Task: estimate the PBEsol (partly with r²SCAN force constants) + T-matrix and Boltzmann transport result for Ti on In's site in ZnInGaO4 [R3m] (ordered model, charge +1, no free-carrier scattering, 1e20 defects/cm³, averaged over directions) (remark: the same calculation in r2SCAN missed its lab check on dopants that give free carriers; the defect's scattering is probably a little low; the change in the bonds probably reaches beyond the atoms calculated; the real, disordered material conducts heat much less well).
Answer: phonon thermal conductivity kph at 300 K for a Casimir length of 20 nm 4.98 W/m·K, phonon thermal conductivity kph at 300 K for a Casimir length of 100 nm 8.58 W/m·K and phonon thermal conductivity kph at 300 K for a Casimir length of 1000 nm 14.5 W/m·K

Task: estimate the r²SCAN+rVV10 result for one Ar atom on free-standing monolayer h-BN with a four-atom hole (one N and its three neighbours) whose 6 rim atoms each carry one H (at the transition state for permeation).
Answer: largest sheet-atom displacement 1.34 Å, host-sheet strain energy E_strain 0.71 eV and total magnetic moment 0.00 μB

Task: estimate the r2SCAN result for the bcc Mo(110) / bcc W(110) junction (the lowest in energy of 3 small samples, listed from the bottom up, strained by up to 0.3%, close-packed rows parallel, with about 50% of the atoms exchanged at random between the two interfacial planes) (remark: this method missed its lab check; the mixing is imposed, and needn't be stable).
Answer: interfacial work of adhesion between the Mo underlayer and the W overlayer, with the demixing contribution included 6.60 J/m2

Q: What does r²SCAN+rVV10 give for the etch step (*Si)SiI3 + HCl(g) → *SiH + SiI3Cl(g) (HCl breaking the last Si-Si back bond) on Si(111) surface with each topmost Si atom bonded to one H atom (computational cell spanning 1.15 nm² in the surface plane) (remark: this method missed its lab check on barriers; a lower path may exist)?
A: The intrinsic activation barrier (referenced to the adsorbed reactants) is 2.33 eV, the ΔE‡ measured from the separated reactants is 2.10 eV, the energy barrier for the back reaction from the adsorbed product complex is 2.91 eV and the overall activation barrier including desorption (largest uphill energy difference from any state to a later one) is 2.33 eV.

Task: estimate the r²SCAN with a full core hole result for an O atom (neighbours Zn at 1.94 Å (which has 4 O), Ga at 2.06 Å (5 O), Zn at 2.12 Å (5 O), In at 2.30 Å (5 O); 3.25 Å from the defect) at an O vacancy (charge 0; the missing O was bonded to 3 In and 1 Zn; nearest metals In at 1.8 Å, Zn at 1.8 Å, In at 2.5 Å, In at 3.1 Å and Zn at 3.6 Å) in In-Ga-Zn oxide (amorphous, 4:2:3 metal atomic ratio) (spectrum broadened by 1 eV, photon energies calibrated using the experimental ZnO peak) (remark: such values missed their lab check; a learned potential made the glass).
Answer: E_onset (O K-edge, σ = 0.25 Mb) 531.41 eV, normalized first moment of the O K-edge XAS spectrum over 528–548 eV 538.43 eV, 1st peak energy in O K-XANES (of 2 peaks) 534.3 eV and energy of the 2nd of 2 peaks in the O K-edge XANES 541.9 eV

Task: estimate the RPBE//rev-vdW-DF2 result for the dissociation of adsorbed C₂H₂ into adsorbed CHC and H on Ir(211).
Answer: activation energy from the adsorbed reactant 0.49 eV and Ea,app (from the gas-phase reactant) -2.07 eV

Task: estimate the rev-vdW-DF2 result for an ordered monolayer of the aminosilane C16H21NSi (O-H* + R-SiMe2(NMe2) → O-SiMe2R* + HNMe2, R = biphenyl-4-yl) on (0001)-oriented alpha-quartz SiO₂ substrate with 9.7 geminal surface hydroxyls per nm² (3.25 × 10¹⁴ molecules/cm², 2 per cell).
Answer: mean number of adsorbate–substrate bonds 1 per molecule and avg. bond length, adsorbate Si to substrate O 1.71 Å

Q: What does LDA give for (Al, Ta) co-doped SrTiO₃ perovskite (1 Al and 1 Ta on Ti sites per 4 f.u.) (lowest-energy configuration found, zero stress, space group P4/m, pseudocubic axes with a ≤ b ≤ c) (remark: not checked against measurements)?
A: The lattice parameter a is 3.833 Å, the cell parameter along the b axis is 3.833 Å, the c lattice parameter is 3.886 Å, the volume per formula unit is 57.08 Å^3 and the mean angle subtended at a shared anion by adjacent octahedral cations is 171.5 degrees.

Q: What does optB86b-vdW give for R-type (parallel) bilayer InSe sliding from the AbbA BccB state to the AbbA CaaC state (ε_biaxial = -1%, registry given bottom first, anions in caps) (remark: the same calculation in r2SCAN+rVV10 missed its lab check; sensitive to the choice of valence shells)?
A: The width of a shear domain wall in the Frenkel–Kontorova model is 3.47 nm.

Task: estimate the optB88-vdW//rev-vdW-DF2 result for the dissociation of adsorbed (CH₃)₂NNH₂ into adsorbed CH₃N(CH₂)NH₂ and H on Mo(110) (remark: the same calculation in rev-vdW-DF2 missed its lab check).
Answer: activation energy from the adsorbed reactant 0.58 eV and Ea,app (from the gas-phase reactant) -1.22 eV

Q: What does r2SCAN give for Al₂SiO₅/GaN(0001) interface with a nearby oxygen vacancy (5.0 Å into the amorphous Al2SiO5 from interface 1, the Ga face, (0001), of GaN against Al2SiO5, total charge +1, reaction: H in the O vacancy → the vacancy + H on a nearby anion) (remark: one path at one site in one model; not checked against measurements)?
A: The Ea (forward) is 2.49 eV.

Task: estimate the RPBE//rev-vdW-DF2 result for the reaction CHC(CF3)O* → CC(CF3)O* + H* on Ru(0001) (remark: not checked against measurements).
Answer: ΔEr (each adsorbed species calculated separately) -0.13 eV

Q: What does PBEsol give for Moᵢ migration in 4H-carborundum [P6₃mc, hexagonal] (path: the lowest for long-range travel within one plane, charge +1) (remark: a rival form or path lies close; the supercell may bias an open shell's anisotropy; not checked against measurements)?
A: The dE_m/dε for in-plane biaxial strain, (001) plane (ε > 0 in tension) is 18 meV/%, the minimum strain derivative of the migration barrier over orientations, uniaxial stress along [100] (tensile strain positive) is -57 meV/% and the largest (most positive) strain coefficient of the migration energy among orientations, under uniaxial tension along [100] is 57 meV/%.

Q: What does PBE0-D3(BJ)//ωB97X-D3(BJ) give for the gas-phase dissociative electron attachment e⁻ + PMe2(SMe) → PMe(SMe) + CH3⁻ (remark: not checked against measurements)?
A: The thermochemical threshold at 0 K is 2.87 eV.

Task: estimate the CCSD(T)//ωB97X-D3(BJ) result for gaseous CH2ClBr (name: bromochloromethane) (remark: not checked against measurements; not a one-electron transition, so may not be a spectrum's first strong band).
Answer: vertical detachment energy of the anion (weakly bound fragments) 3.62 eV

Task: estimate the r2SCAN result for Al2O3 [R-3c] (corundum-type structure, in biaxial tension in (0001), equal strains in the plane, free along its normal) (remark: past the first instability in r2SCAN).
Answer: effective elastic constant of the slowest sound wave at a biaxial strain of 16% -21.8 GPa

Q: What does r²SCAN+rVV10//rev-vdW-DF2 give for the Al(C₂H₅)₃* fragmentation step giving Al(C₂H₅)₂* + C₂H₅* on an IrAl(110) slab with an Al/Ir mixed termination (remark: the same calculation in rev-vdW-DF2 missed its lab check; a bond is so stretched that an adsorbate may be little more than its pieces; it probably has a faster way to split; no saddle, as the path falls straight to the products)?
A: The peak energy of the proposed reaction pathway with respect to the adsorbed reactant is 0.00 eV.

Q: What does r2SCAN give for P at an W site in a-WN (mean across local environments, one per site) (remark: not checked against measurements; a learned potential made the glass; some hops don't start from their lowest state; only 2 sites gave a value; sites were chosen for an easy hop of the host's atom)?
A: The binding energy with an adjacent tungsten vacancy, positive when binding is favorable is 0.08 eV and the relative activation energy for vacancy hopping vs W (barrier difference less binding) is -1.08 eV.

Task: estimate the HSE06 + transition-state theory with a kT/h prefactor result for an N dangling bond (backed by two Si) near the interface of Si₃N₄ on Si(001) (1.6 Å into the amorphous Si3N4 from interface 1, total charge +1, reaction: among the atoms of N-H + H on an anion, a step that breaks Si-Si, N-H and N-H and forms Si-N, Si-H and N-H) (remark: one path at one site in one model; a more direct path may be much lower; more than one step, with one saddle converged; not checked against measurements).
Answer: log10 of the forward rate constant (s⁻¹) from the ZPE-corrected barrier at 125 °C -32.8, log10 of the forward rate constant (s⁻¹) from the ZPE-corrected barrier at 400 °C -13.9, base-10 logarithm of the reverse rate constant (s⁻¹) including zero-point energy at 125 °C -40.2 and base-10 logarithm of the reverse rate constant (s⁻¹) including zero-point energy at 400 °C -18.3

Task: estimate the r²SCAN+rVV10 result for the reaction N-H* + HfCl4 → N-HfCl3* + HCl at a full inhibitor layer of butanoic acid (bound by nPrCOOH + NH2* → C4H7O2* + NH3; 4.3 per nm²), less one molecule per cell, on amorphous Si₃N₄, surface groups: 4.3 NH₂/nm² + 4.3 NH/nm² (cell footprint 1.16 nm²) (remark: not checked against measurements; its edge-sharing tetrahedra may be unusually reactive; one patch of a glass that a learned potential made; the slab has a lower form).
Answer: transition-state energy referenced to the reactants at infinite separation 0.14 eV, ΔE‡ (from the adsorbed state) 1.64 eV, ΔE‡ shift of the TS level by the inhibitor (inhibited − uninhibited, best site on each) 1.43 eV, final-state energy with products adsorbed, relative to reactants at infinite separation -0.45 eV and reaction energy between isolated reactants and isolated products -0.27 eV

Q: What does r²SCAN+rVV10 give for tetragonal P42/nmc Hf₀.₅Zr₀.₅O₂ with Al and W substituting 12.5% and 6.25% of the cations, respectively (fully relaxed, single Hf₁₃Zr₁₃Al₄W₂O₆₄ SQS) (remark: the tetragonal cell is distorted, and is tetragonal only on average)?
A: The effective coordination number (ECN) of W is 5.3, the mean bond length at W sites is 1.897 Å, the effective coordination number (ECN) of O is 2.9 and the mean bond length at O sites is 2.057 Å.

Task: estimate the r²SCAN+rVV10 result for the reaction O(surface) + 2 HCl(g) → 2 Cl(surface) + H2O(g) on surface obtained from bare rutile TiO₂(110) by removing 5.2 O per nm² and incorporating 2 Cl for every O lost (simulation cell with a 1.15 nm² cross-section parallel to the surface) (remark: not checked against measurements; a rebuilt layer, which a real surface needn't reach; sensitive to the slab's thickness).
Answer: avg. reaction energy, zero to current coverage -0.64 eV and ΔEr averaged over the coverage interval starting at 3.5 nm⁻² and ending at this coverage 0.01 eV

Q: What does r²SCAN+rVV10 give for monoclinic (P21/c) HfO2 with Ce on 6.25% of the cation sites (clamped to the polar phase's (001) plane at +1% biaxial strain, in its own lowest orientation, one quasi-random Hf30Ce2O64 cell) (remark: not checked against measurements)?
A: The mean static relative permittivity at constant strain is 18.8, the static εzz at fixed strain, z along the film normal, the long axis along z and the twofold axis normal to z is 15.8, the tr(ε∞)/3 is 4.74, the lowest principal low-frequency permittivity at constant strain, electronic plus ionic is 15.5, the second-largest principal static permittivity at constant strain is 20.1 and the largest principal low-frequency dielectric constant, clamped (fixed strain) is 20.9.

Task: estimate the r²SCAN + transition-state theory with a kT/h prefactor result for a threefold-coordinated Si atom (O_3≡Si•) near the interface of SiO₂ on polar 4H-SiC faces (4.6 Å into the amorphous SiO2 from interface 1, the Si face, (0001), of 4H-SiC against SiO2, total charge 0, reaction: Si-H + HCl → Si-Cl + H2) (remark: one path at one site in one model; the products have a lower arrangement; not checked against measurements).
Answer: base-10 logarithm of the reverse rate constant (s⁻¹) including zero-point energy at 125 °C -16.4 and base-10 logarithm of the reverse rate constant (s⁻¹) including zero-point energy at 400 °C -4.2

Task: estimate the RPBE-D3//r²SCAN+rVV10 result for N(ads) on amorphous HfO₂, OH coverage 6.7 groups/nm² (θ = 0.84 nm⁻²) (remark: not checked against measurements; one small patch, and a learned potential made the glass; a bond of the surface opens).
Answer: adsorption energy (negative if bound) -1.67 eV and energy of adsorption from half an isolated N₂ molecule 3.39 eV

Q: What does PBE0-D3(BJ)//ωB97X-D3(BJ) give for the gas-phase reaction between MoCl₄ and atomic H yielding MoCl₃ and HCl by abstraction (remark: the same calculation in ωB97M-V missed its lab check on transition metals' reaction enthalpies)?
A: The ΔrH(298 K) is -88.4 kJ/mol.

Task: estimate the rev-vdW-DF2 result for AlBr on W(110).
Answer: smallest bond length between Al of the adsorbate and W of the surface 2.63 Å and aluminum–bromine bond length in the adsorbate 2.27 Å

Q: What does scalar-relativistic r²SCAN give for a free pair of neutral manganese and mercury atoms (lowest of the calculated electronic states)?
A: The energy of the next electron configuration found above the lowest at 0.3 Å separation is 0.03 eV, the energy of the next electron configuration found above the lowest at 0.6 Å separation is 0.02 eV, the energy of the next electron configuration found above the lowest at 0.7 Å separation is 0.07 eV, the energy of the next electron configuration found above the lowest at 0.8 Å separation is 0.02 eV, the energy of the next electron configuration found above the lowest at 0.9 Å separation is 0.11 eV and the energy of the next electron configuration found above the lowest at 1 Å separation is 0.42 eV.

Q: What does r²SCAN+rVV10 give for a freestanding (110)-oriented Hf₀.₅Zr₀.₅O₂ thin film 6 cation layers thick, cut from the ferroelectric orthorhombic Pca2_1 phase (polarization along the c axis, alternating Hf/Zr layers, bare surfaces) (remark: not checked against measurements)?
A: The E_surf (mean of both faces) is 1.94 J/m2, the ΔE vs. bulk monoclinic (P21/c) is 783.9 meV per cation, the bulk energy of the parent phase with respect to monoclinic P21/c bulk is 39.3 meV per cation and the size of the vacuum-level shift from one face to the other is 0.00 eV.

Q: What does RPBE on r²SCAN+rVV10 geometries give for one Ag atom on a free-standing octahedral (1T) ZrS₂ monolayer missing one S atom from the upper face and a nearest S atom from the lower face (remark: not checked against measurements; the empty opening is metastable)?
A: The permeation barrier across the sheet, referenced to the landing site is 1.55 eV.

Task: estimate the a mean-field microkinetic model on RPBE//rev-vdW-DF2 (worse than guessing on published processes) result for thermal ALD of Al3Sc on Al/Sc-terminated Al3Sc(111) from Sc(Me-amd)Cp2, then Al(N(CH3)2)3, then H2 (doses: 10 Pa for 2 s then 100 Pa for 10 s then 100 Pa for 10 s, with 5 s purges, Me-amd: N,N'-dimethylacetamidinate) (remark: this model missed its lab check; the model has no sink for the precursor's carbon, so any that stays limits growth; saturation is unsure, as dense layers rebuild the surface; no growth of Al3Sc; that may be false, as this functional puts deposition too far uphill).
Answer: net Al growth per cycle at 100 °C 0.00 atoms/nm², net Sc growth per cycle at 100 °C 0.00 atoms/nm², net Al growth per cycle at 200 °C 0.00 atoms/nm² and net Sc growth per cycle at 200 °C 0.00 atoms/nm²

Q: What does optB88-vdW//r²SCAN+rVV10 give for the reaction AlMe3 → C3H8Al* + H* (by C-H scission; AlMe3 = trimethylaluminium) at a full inhibitor layer of butanethiol (bound by BuSH → C4H9S* + ½ H2; 6.1 per nm²) on bare Cu(111) (1.48 nm² cell) (remark: not checked against measurements; a structure isn't fully relaxed; from a constrained structure, not a true saddle; includes a rearrangement of the surface; the inhibitors move aside, over an unknown barrier)?
A: The transition-state energy referenced to the reactants at infinite separation is 2.84 eV, the ΔE‡ (from the adsorbed state) is 3.31 eV and the ΔE‡ shift of the TS level by the inhibitor (inhibited − uninhibited, best site on each) is 2.42 eV.